With r²SCAN+U and HSE06, we obtain for Ba2U2O7 in Imma a highest polar longitudinal frequency of 664 cm-1.
Calculations on SrAg2SiSe3S in P1 with r²SCAN and r²SCAN+rVV10 yield a highest polar longitudinal frequency of 519 cm-1.
With r²SCAN+U and HSE06, we obtain for LiFeMoO4Cl in P21/m a highest polar longitudinal frequency of 983 cm-1.
With r²SCAN and HSE06, we obtain for RuOF in P42/m a highest polar longitudinal frequency of 758 cm-1.
Calculations on K3Pb2Cl8 in P-1 with r²SCAN+rVV10 and HSE06 yield a highest polar longitudinal frequency of 220 cm-1.
Calculations on LaCu3Co4O12 in Im-3 with r²SCAN+U yield a highest polar longitudinal frequency of 688 cm-1.
Calculations on NiIrF6 in R-3 with r²SCAN+U and HSE06 yield a highest polar longitudinal frequency of 656 cm-1.
With r2SCAN, we obtain for calcium molybdate in I41/amd a highest polar longitudinal frequency of 949 cm-1.
With r²SCAN and r²SCAN+rVV10, we obtain for Sr3InP3 in Pnma a highest polar longitudinal frequency of 317 cm-1.
Calculations on MgHgO2 in R-3m with r2SCAN yield a highest polar longitudinal frequency of 744 cm-1.
With r2SCAN, we obtain for alpha-aluminium phosphate a highest polar longitudinal frequency of 1245 cm-1.
With r2SCAN, we obtain for Tm6UO12 in R-3 a highest polar longitudinal frequency of 675 cm-1.
With r2SCAN, we obtain for Na5Tm4Si4O16F in I-4 a highest polar longitudinal frequency of 1042 cm-1.
Calculations on NaVTeO5 in P21/c with r2SCAN yield a highest polar longitudinal frequency of 984 cm-1.
With r2SCAN, we obtain for Hf2ZrN4 in Cmcm a highest polar longitudinal frequency of 728 cm-1.
Calculations on Ba4BiPO in I4mm with r²SCAN and r²SCAN+rVV10 yield a highest polar longitudinal frequency of 317 cm-1.
With r²SCAN and r²SCAN+rVV10, we obtain for BiAlBr6 in P-1 a highest polar longitudinal frequency of 442 cm-1.
Calculations on MgCr2O6 in Amm2 with r²SCAN+U and HSE06 yield a highest polar longitudinal frequency of 1115 cm-1.
Calculations on K3B6O10Br in R3m with r2SCAN yield a highest polar longitudinal frequency of 1436 cm-1.
Calculations on Ga2TeSe2 in Cc with r²SCAN and r²SCAN+rVV10 yield a highest polar longitudinal frequency of 290 cm-1.
Calculations on Ba3IrO6 in C2/m with PBEsol+U yield a highest polar longitudinal frequency of 656 cm-1.
With r2SCAN, we obtain for Al3O3N in Pnma a highest polar longitudinal frequency of 994 cm-1.
With r²SCAN and r²SCAN+rVV10, we obtain for rocksalt potassium iodide a highest polar longitudinal frequency of 143 cm-1. In experiments on it, the zone-centre LO phonon is 138 cm⁻¹ (NaCl structure, hyper-Raman).
Calculations on Ba2MnTe3 in Pnma with r²SCAN+rVV10 and HSE06 yield a highest polar longitudinal frequency of 201 cm-1.
Calculations on Ca3MgFe2(CO3)6 in P-1 with r²SCAN+U and HSE06 yield a highest polar longitudinal frequency of 1586 cm-1.
With r²SCAN+U and HSE06, we obtain for Li2CoW2O8 in P-1 a highest polar longitudinal frequency of 964 cm-1.
With r2SCAN, we obtain for La2InGaO6 in P21/c a highest polar longitudinal frequency of 621 cm-1.
With r2SCAN, we obtain for AgTaP2O6(P2O7) in P212121 a highest polar longitudinal frequency of 1336 cm-1.
Calculations on Ag2CdSiTe2Se2 in Fmm2 with r²SCAN and r²SCAN+rVV10 yield a highest polar longitudinal frequency of 390 cm-1.
Calculations on GaSiSe3 in P-31m with r²SCAN and r²SCAN+rVV10 yield a highest polar longitudinal frequency of 441 cm-1.
With r²SCAN and r²SCAN+rVV10, we obtain for ZnGeSe2 in P3m1 a highest polar longitudinal frequency of 245 cm-1.
With r²SCAN+U and HSE06, we obtain for ScInCrF6 in C2 a highest polar longitudinal frequency of 570 cm-1.